{"compound": "CmCl3", "space_group": "P63/m", "system": "shear strain of +1.2% between the [11-20] and [1-100] directions", "method": "r2SCAN meta-GGA", "lowest optical-branch frequency at the BZ center (negative for an imaginary mode) [cm^-1]": 63.83}
{"compound": "Ru2MgCa2", "space_group": "Immm", "method": "r2SCAN meta-GGA", "lowest optical-branch frequency at the BZ center (negative for an imaginary mode) [cm^-1]": 88.87}